Simulation summary

CHC adsorbed on O-precovered Rh(111) with 13.9 O atoms per nm², supercell area of 1.01 nm²; rev-vdW-DF2; nearest surface Rh distance from adsorbate C 2.11 Å; r(C–C) within the adsorbate 1.24 Å; d(C–H) in the adsorbate 1.07 Å